DFT results

crystal	system	method	on-site force constant of Ba (softest direction) [eV/Å²]	on-site force constant of Ba (intermediate direction) [eV/Å²]	on-site force constant of Ba (stiffest direction) [eV/Å²]
wurtzite zinc oxide	Zn-site Ba, zero net charge	HSE	10.9	11.4	11.4